First-principles data

Al1 Ba1 Si2 Zn1 (No. 119), neutral point defect v(Si), 25-atom supercell
functional: r2SCAN meta-GGA
avg. 1NN radial relaxation around the defect (+ outward, − inward): 0.022 Å
maximum host-atom displacement Δr_max: 0.153 Å